| Formula | Symmetry | Functional | Shear modulus [GPa] | Young's modulus [GPa] |
|---|---|---|---|---|
| K2TeS4 | P1 | r2SCAN+rVV10 | 6 | 17 |
| NbNi12Sb3 | Pmm2 | DFT-r2SCAN | 62 | 169 |
| PbSb2O6-type manganese antimonate | - | r2SCAN+U | 60 | 156 |
| chloroform | Pnma | r2SCAN+rVV10 | 6 | 14 |